Computed values

| compound | space group | method | result |
|---|---|---|---|
| Ca2In2Y | Pnma | r2SCAN | average Bader volume of Ca 16.7 Å3; average Bader volume of Y 20.6 Å3; average Bader volume of In 45.8 Å3 |
| In4LaNi | Cmcm | r2SCAN | 5s orbital population per In atom (occupied states) 1.1; band center ε_5s − EF of occupied In states -5.65 eV; 5p orbital population per In atom (occupied states) 2.0; band center ε_5p − EF of occupied In states -3.09 eV |